Simulation summary

According to r2SCAN, V_O near the Al2O3/In0.5Ga0.5As(001) interface (As-terminated In0.5Ga0.5As) (5.2 Å into amorphous Al2O3 from interface 1, the upper As-terminated In0.5Ga0.5As(001) face against Al2O3) (remark: one site in one model; shallow levels aren't counted; a lower structure may be missing) has a q (E_VBM ≤ EF ≤ E_CBM, In0.5Ga0.5As) of 2 e.